{"formula": "a-InGaZnO4 (cooling rate 3 K/ps)", "case": "O atom (bonded to 2 In and 2 Zn; 3.09 Å from the defect) at an O vacancy (charge 0; the missing O was bonded to 2 In and 1 Ga; nearest metals Ga at 1.5 Å, In at 1.8 Å, In at 2.4 Å, Zn at 3.2 Å and Zn at 3.2 Å)", "xc": "DFT (r2SCAN)", "remark": "not checked against measurements; a learned potential made the glass; with the core hole its sign may differ", "initial-state chemical shift of the O 1s binding energy from its mean in the defect-free film [eV]": 0.15, "ΔE_B(O 1s, initial state) with respect to the same site in the defect-free cell [eV]": -0.22}